r²SCAN+rVV10 predicts that monoclinic P21/c Hf0.5Zr0.5O2 with 6.25% cation-site Lu doping and 1.56% of O sites vacant for charge compensation (Hf15Zr15Lu2O63 SQS supercell, one configuration, matched to the polar phase's (111) plane at 0% biaxial strain, own lowest-energy orientation) (remark: the monoclinic phase is strongly distorted) has a V/N_cation of 35.39 Å³ and a half the trace of the in-plane stress tensor (tensile positive) of 3.2 GPa.